Calculated properties

Al–Y co-doped polar o-phase Hf0.5Zr0.5O2 (Pca2_1) with Al on 3.12% and Y on 3.12% of cation sites, compensated by vacancies on 1.56% of O sites, at zero stress, single quasirandom Hf15Zr15AlYO63 supercell without domain walls, tensor axes: 1 long axis, 3 along P (P = 0 in fluorite) by LDA (remark: not checked against measurements) → piezoelectric stress coefficient e33 -1.59 C m⁻², piezoelectric stress coefficient e31 -1.20 C m⁻², piezoelectric stress coefficient e32 -1.48 C m⁻², piezoelectric stress coefficient e15 -0.10 C m⁻², piezoelectric stress coefficient e24 0.83 C m⁻²
indium gallium oxide (amorphous, 1 In per 5 Ga), Ga atom (bonded to 4 O; 3.29 Å from the defect) at interstitial H (charge -1; as H on metal; nearest metals Ga at 1.6 Å, Ga at 2.6 Å, Ga at 3.1 Å, Ga at 3.2 Å and Ga at 3.3 Å) by HSE06 on r2SCAN geometries (remark: such values missed their lab check; a learned potential made the glass; usually not the lowest form at this charge) → C_Q (e²qQ/h) of ⁷¹Ga -19.3 MHz
gas-phase reaction SnF4(PH3) → SnF4 + PH3 by a collision-limit estimate on r2SCAN-D4//PBE0-D3(BJ) (remark: not checked against measurements) → log10 of an upper bound on the high-pressure rate constant in s⁻¹ at 200 °C 10.0, log10 of an upper bound on the high-pressure rate constant in s⁻¹ at 300 °C 11.2, log10 of an upper bound on the high-pressure rate constant in s⁻¹ at 400 °C 12.0
indium zinc oxide (amorphous, 1 In per 5 Zn), O atom (neighbours Zn at 1.94 Å (which has 4 O), In at 2.10 Å (5 O), In at 2.16 Å (5 O), Zn at 2.21 Å (4 O); 2.56 Å from the defect) at interstitial H (charge -1; as H on metal; nearest metals Zn at 1.6 Å, In at 2.1 Å, Zn at 2.6 Å, Zn at 3.2 Å and Zn at 3.2 Å) by r2SCAN (remark: such values missed their lab check; a learned potential made the glass; usually not the lowest form at this charge) → ¹⁷O NMR quadrupolar coupling parameter C_Q 3.31 MHz, asymmetry parameter of the nuclear quadrupole interaction 0.83
cubic BAs (space group F-43m), Y on B's site, neutral, Y relaxed off the site, like an interstitial beside a vacancy, 1e20 defects/cm³ by r2SCAN + T-matrix and Boltzmann transport (remark: this method missed its lab check) → average inverse relaxation time for phonon-defect scattering at 1.5 THz (mass term only) 0.29 ns⁻¹, average inverse relaxation time for phonon-defect scattering at 2 THz (mass term only) 1.1 ns⁻¹, average inverse relaxation time for phonon-defect scattering at 3 THz (mass term only) 11 ns⁻¹, average inverse relaxation time for phonon-defect scattering at 4 THz (mass term only) 78 ns⁻¹, average inverse relaxation time for phonon-defect scattering at 6 THz (mass term only) 30 ns⁻¹, average inverse relaxation time for phonon-defect scattering at 8 THz (mass term only) 28 ns⁻¹
reaction Co(CO)2(NO)(N2)(g) + e⁻ → Co(CO)2(N2)⁺(g) + NO(g) + 2e⁻ by ωB97M-V//ωB97X-D3(BJ) (remark: not checked against measurements; spin-contaminated) → thermochemical onset at 0 K 8.14 eV
intermediate species in the vapor-phase ligand exchange of CoCl2 with BH3 producing CoHCl and BH2Cl, quartet, with both the old and the new bonds by PBE0-D3(BJ)//ωB97X-D3(BJ) (remark: not checked against measurements) → enthalpy change from the free reactants at 298 K -125.5 kJ/mol
Rh(acac)3 adsorbed on Si-terminated MnP-type RhSi(011) (axes b < a < c), acac: acetylacetonate by detailed balance with unit sticking on rev-vdW-DF2 (remark: this method missed its lab check on binding energies) → log10(k_des/s⁻¹) at 200 °C 3.3, log10(k_des/s⁻¹) at 300 °C 6.4, log10(k_des/s⁻¹) at 400 °C 8.6
the reaction CH3F* → CH3* + F* on Si-terminated NiSi2(111) by harmonic transition-state theory on RPBE//rev-vdW-DF2 (remark: a structure isn't fully relaxed) → log10(k1/s⁻¹), forward step, T = 200 °C 4.0, log10(k1/s⁻¹), forward step, T = 300 °C 5.4, log10(k1/s⁻¹), forward step, T = 400 °C 6.4, log10 of the reverse rate constant in s⁻¹ at 300 °C, per site at unit coverages -14.9, log₁₀ of the surface reaction probability per collision from the gas phase at 300 °C -9.1
otherwise H-covered Si(001)-2×1 with rebonded SB steps, reaction Si2H6(g) → Si2H5* + H* (dissociative adsorption; Si2H5 goes to the Ge atom and H to the Si atom) at two neighbouring rebonded atoms at a step's foot (bare Si and bare Ge), 4.73 nm² cell by rev-vdW-DF2//r2SCAN+rVV10 (remark: r2SCAN+rVV10 missed its lab check on barriers) → activation barrier relative to the adsorbed state 0.10 eV, ΔETS with reactants at infinite separation as reference -0.61 eV, barrier for the reverse reaction 1.76 eV, max(Ej − Ei) over all states i and later states j of the reaction path 0.10 eV
gas-phase dissociative electron attachment e⁻ + GeH3(OtBu) → GeH2(OtBu)⁻ + H by ωB97M-V//ωB97X-D3(BJ) (remark: not checked against measurements) → thermochemical onset at 0 K 1.64 eV
Zn-site-doped ZnO (P63mc, [Mo]/([Mo]+[Zn]) = 2.78%, N_Mo = 1.2×10²¹ cm⁻³), neutral impurities periodically arranged on sites of 3m symmetry, undoped crystal's r2SCAN cell dimensions, no spin-orbit interaction by TASK on r2SCAN geometries (remark: not checked against measurements; the Fermi level is uncertain; dopant states pin the Fermi level, so the carrier count is an estimate) → Fermi energy EF above the conduction-band minimum (CBM) 1.450 eV
wurtzite GaN (space group P63mc), Ag on Ga's site, in its lowest form at each charge by HSE06 (remark: a doubtful electronic state; not checked against measurements) → thermodynamic transition level ε(-1/-2) relative to the valence band maximum at a hydrostatic volumetric strain of -1.5% 1.936 eV, thermodynamic transition level ε(-1/-2) relative to the valence band maximum at a hydrostatic volumetric strain of +1.5% 1.872 eV, (-1/-2) charge transition level above the VBM at +2% biaxial strain in the (001) plane 1.856 eV, ε(-1/-2) − E_VBM for the lowest-energy orientation under [100] uniaxial stress at +1% strain 1.888 eV
aqueous conversion of [Ti(C5H7O2)(OH)(H2O)3]²⁺ (octahedral, singlet, ligand bound by 2 carbonyl O) to [TiO(C5H8O2)(H2O)3]²⁺ (octahedral, singlet, ligand bound by 2 carbonyl O, protonated at C), balanced by liquid water; ligand, in any protonation state: acetylacetonate by PBE0-D3(BJ)/SMD//B3LYP-D4 with no outer waters (remark: not checked against measurements) → ΔG°(25 °C) 24.7 kJ/mol
β-Si3N4, H interstitial adjacent to Si-site C (H_i–C_Si), charge +1, C1 symmetry, local vibrational mode: the highest of 5, mainly a stretch of N-H by r2SCAN → harmonic frequency 3607 1/cm, harmonic LVM frequency ω after D-for-H substitution at the defect 2628 1/cm, harmonic vibrational frequency with one ¹⁴N atom 1.00 Å from the defect's H replaced by ¹⁵N 3600 1/cm
indium zinc oxide (amorphous, 2 In per 1 Zn), O atom (bonded to 4 In; 3.36 Å from the defect) at an O vacancy (charge +2; the missing O was bonded to 3 In; nearest metals In at 2.2 Å, In at 2.4 Å, In at 2.6 Å, In at 3.2 Å and Zn at 3.3 Å) by LAK on r2SCAN geometries (remark: such values missed their lab check; a learned potential made the glass) → ¹⁷O NMR quadrupolar coupling parameter C_Q 0.98 MHz
gaseous WO(NH2), name: amidooxotungsten by ωB97M-V//ωB97X-D3(BJ) (remark: the doublet is spin-contaminated, so the true gap may differ much) → electronic energy difference E(doublet) − E(quartet) 0.26 eV
Be in place of Al at the 180° domain wall on (10-10) in wurtzite AlN, the zigzag inversion boundary IDB*, charge -1, one defect per 185 Å² of wall, wall moving held flat by r2SCAN on r2SCAN+rVV10 geometries (remark: not checked against measurements; uncorrected for its images' field, which can attract the wall) → barrier to the wall stepping through the defect in the more favorable direction 5.415 eV, Eb (wall step through the defect, harder direction) 5.614 eV, ΔE_barrier for the DW to pass the defect, overall, easier direction 6.178 eV, overall energy barrier for the domain wall to pass the defect, harder direction 6.178 eV
gas-phase reaction Mo(NMe2)4 + NH3 → Mo(NH2)(NMe2)3 + HNMe2 by transition-state theory on r2SCAN-D4//PBE0-D3(BJ) (remark: not checked against measurements; the barrier from the reactants' complex may be much higher) → decadic logarithm of the rate per molecule (s⁻¹) at T = 200 °C with 100 Pa of the co-reactant -3.7, decadic logarithm of the rate per molecule (s⁻¹) at T = 300 °C with 100 Pa of the co-reactant -2.7, decadic logarithm of the rate per molecule (s⁻¹) at T = 400 °C with 100 Pa of the co-reactant -1.9
the aqueous cleavage of the Si-O bond of Si(OSiH3)(OH)2-OSiH3 (a cluster model of SiO2) by water (helped by ethylenediamine), 3 further explicit waters, etchant at 1 mol/L, associative path by PBE0-D3(BJ)/SMD//B3LYP-D4 (remark: this method missed its lab check) → ΔG(separated reactants → reactant complex) at 25 °C -9.2 kJ/mol, Gibbs free energy of the first transition state (Si-O bond formation and 2 H transfers) relative to the separated reactants at 25 °C 44.4 kJ/mol, G(adduct intermediate) − G(separated reactants) at 25 °C 23.0 kJ/mol, G_rel(TS2) at 25 °C (Si–O bond rupture, isolated reactants = 0) 52.2 kJ/mol, G_rel of the product complex (25 °C, reference: infinitely separated reactants) -3.7 kJ/mol
CH3CH adsorbed on the Al/Rh termination of RhAl(110) by rev-vdW-DF2 (remark: this method missed its lab check) → formation energy w.r.t. CH4(g) + H2(g) 1.85 eV
C2H5 adsorbed on the Al/Ir termination of IrAl(110) by rev-vdW-DF2 → d_min(C–Ir), adsorbate C to surface Ir 2.19 Å, carbon–hydrogen bond length in the adsorbate 1.10 Å, intra-adsorbate C–C bond length 1.53 Å
polar orthorhombic (Pca21) Hf0.75Zr0.25O2 with uncompensated vacancies on 6.25% of the O sites, stress-free, one quasi-random Hf24Zr8O60 cell by LDA (remark: not checked against measurements) → average clamped static dielectric constant 23.2, direction-averaged optical permittivity 6.47, static dielectric constant along the long a axis at fixed strain 20.5, b-axis static k value at fixed strain 25.3, static dielectric constant along the polar c axis at fixed strain 23.7
reaction Mo((CH3)3CN)2(CH3NCH2)(N(CH3)2)* → Mo((CH3)3CN)2(N(CH3)2)* + CH3NCH2* on Mo(321) by RPBE//rev-vdW-DF2 (remark: this method puts whole depositions too far uphill) → reaction energy at infinite separation of the adsorbed species -1.80 eV
α-quartz SiO2 (space group P3221), C on O's site next to Mg on Si's site, charge 0, spin 1, about C1 symmetry, nucleus: O with 1 C at 1.35 Å, 1 Si at 1.69 Å and 1 Mg at 2.13 Å, 1.35 Å from the atom with the most spin by HSE06 (remark: the ground state is unsure) → ¹⁷O principal hyperfine coupling constant (smallest in magnitude) 8.33 MHz, oxygen-17 hyperfine interaction tensor eigenvalue with the middle absolute value -10.9 MHz, largest-magnitude principal value of the ¹⁷O hyperfine tensor -21.5 MHz, core spin-polarisation contribution to A_iso(¹⁷O) 11.7 MHz
monoclinic HfO2, Hf-site W (W_Hf), charge -2, spin 1, about C1 symmetry, nucleus: Hf with 7 O at 2.04 to 2.32 Å, 2.87 Å from the atom with the most spin by DD-PBE0 on HSE06 geometries (remark: this charge is never the stable one) → atomic spin population (Voronoi partitioning) -0.063 electrons
hexagonal AlV2C (space group P6_3/mmc, No. 194), neutral vacancy on the Al sublattice (v_Al), Al chemical potential set to that of the pure element by PBEsol on rescaled r2SCAN geometries (remark: not checked against measurements) → formation enthalpy 3.0 eV
gaseous NHSiMe3, name: trimethylsilylaminyl radical by r2SCAN-D4//ωB97X-D3(BJ) (remark: this method's mean absolute error is over its lab check's limit) → AEA 1.65 eV
hydroxylated ZnO (wurtzite) (0001), 5.6 bridging OH/nm^2, reaction O-H* + ZrCp(NMe2)3 → O-Zr(C5H5)(NMe2)2* + HNMe2 (first ligand exchange), cell cross-section 1.08 nm² parallel to the surface by rev-vdW-DF2//r2SCAN+rVV10 (remark: r2SCAN+rVV10 missed its lab check on barriers; other bonds change too; the polar slab has an unscreened field) → activation barrier relative to the adsorbed state 0.30 eV, ΔETS with reactants at infinite separation as reference -1.63 eV, reverse barrier from the adsorbed products 0.55 eV, ΔE‡_overall, largest rise from any state to a subsequent one, desorption step included 0.32 eV
the gas-phase oxidative addition RhCl(CO)2 + Si2H6 → Rh(SiH3)2Cl(CO)2 by transition-state theory with Eckart tunneling on PW6B95-D3(BJ)//ωB97X-D3(BJ) (remark: the same calculation in ωB97M-V missed its lab check on rates; in ωB97M-V at 300 °C it's limited by collisions, so only an upper bound; overstated, as the saddle lies below the reactants; may be far slower at low pressure) → log10(k∞/cm³ molecule⁻¹ s⁻¹) at 100 °C -9.5, log10(k∞/cm³ molecule⁻¹ s⁻¹) at 200 °C -9.4, log10(k∞/cm³ molecule⁻¹ s⁻¹) at 300 °C -9.4, log10(k∞/cm³ molecule⁻¹ s⁻¹) at 400 °C -9.6
the aqueous cleavage of the Sn-O bond of Sn(OH)3-OSn(OH)3 (a cluster model of SnO2) by F⁻, 3 further explicit waters, etchant at 1 mol/L, an alternative to the lowest path found, a path on which the metal first binds the new group by ωB97M-V/SMD//B3LYP-D4 (remark: this method missed its lab check; the metal has fewer neighbors than in many solids, so may react far more easily than its film; the metal may hold too few waters; ωB97M-V's barriers on metals are below measured ones; forms with a further bridge, which can be much lower, were left out) → activation free energy at 25 °C (largest rise from the reactants or any earlier minimum) 50.3 kJ/mol
PF3* on the Mo/N-terminated β-Mo2N(001) surface by rev-vdW-DF2 (remark: this method missed its lab check; some starts fell apart, so it may be short-lived) → surface binding energy of the adsorbate, Eb (negative if bound) -1.49 eV, formation energy E_f with respect to gaseous HF, PH3 and H2 -2.89 eV